| Formula | Symmetry | Method | Average distance d_avg from Pb to the 4 nearest atoms [Å] |
|---|---|---|---|
| SnPbGe2Si20 | P1 | PBEsol | 2.579 |